Computed values

Crystal	Space group	Case	Functional	Remark	E$_{vac}$ − E$_{HOMO}$ [eV]
Ga$_{2}$O$_{3}$	C2/m	(010) face, β-gallia-type structure, axes b < c < a, β = 104°, 13.7 Å slab, relaxed in the 1×1 cell, a cut that shares one atomic plane's atoms between the two sides, with Ga and O outermost on both sides	r2SCAN	a lower structure may be missing; may depend on the slab's thickness; the clean faces are a reconstruction, which may need heat to form; may be a surface state	7.24